Computed values

Task: estimate the SCAN+rVV10 result for Ta3TiSi8 (C222).
Answer: E_form -0.44 eV per atom

Task: estimate the rVV10 result for TaMoSSe3 (P3m1).
Answer: E_form -0.77 eV per atom

Q: What does LDA give for ordered Ga0.125Al0.875As (P3m1) (remark: doubtful: it includes the strain energy of another functional's geometry)?
A: The E_form is -0.47 eV per atom.

Q: What does rev-vdW-DF2 give for MoWO6 (P4/n)?
A: The E_form is -2.19 eV per atom.

Task: estimate the PBEsol result for In2Al3As4Bi (R3m).
Answer: E_form -0.20 eV per atom

Q: What does vdW-DF3-opt1 give for Pb4GeS3Se2 (I4mm)?
A: The E_form is -0.54 eV per atom.

Q: What does HSE06 give for Li2In (I4/mmm) (remark: doubtful: it includes the strain energy of another functional's geometry)?
A: The E_form is -0.31 eV per atom.

Q: What does PET-MAD-S 1.6 (machine-learned potential) give for MgIn2Se4 (I-42m)?
A: The E_form is -0.92 eV per atom.

Task: estimate the PET-MAD-S 1.6 (machine-learned potential) result for Sc4La (I4/m).
Answer: E_form 0.09 eV per atom

Task: estimate the LDA result for hexagonal Pd2Ge (P-62m).
Answer: E_form -0.58 eV per atom

Task: estimate the r2SCAN-L result for Tl3NbSe4 (I-43m).
Answer: E_form -0.71 eV per atom

Task: estimate the optB88-vdW result for Sc3ZnGa2 (P4/mmm) (remark: doubtful: it includes the strain energy of another functional's geometry).
Answer: E_form -0.56 eV per atom

Q: What does r2SCAN give for Rb2HfIBr5 (I4mm)?
A: The E_form is -1.92 eV per atom.

Q: What does SevenNet-0 (machine-learned potential) give for TiMoSi3C5 (P3m1)?
A: The E_form is -0.09 eV per atom.

Task: estimate the r2SCAN result for ZnSiO3 (C2/m).
Answer: E_form -2.29 eV per atom
In the lab, ZnSiO3 (phase not stated) shows a formation enthalpy of -1260 kJ/mol (298 K).

Q: What does WC give for Al2HfN (Immm) (remark: doubtful: it includes the strain energy of another functional's geometry)?
A: The E_form is -0.71 eV per atom.